Q: What does optB88-vdW//rev-vdW-DF2 give for Ru(CO)₅* on O-precovered Ru(0001), 10.1 O nm⁻² (cell cross-section 1.59 nm^2) (remark: the same calculation in rev-vdW-DF2 missed its lab check on clean surfaces; an adsorbed state may be short-lived; a ligand is bound by another atom than usual; it may split as it lands)?
A: The ΔE_ads relative to the clean surface (positive = weaker adsorption) is 2.15 eV.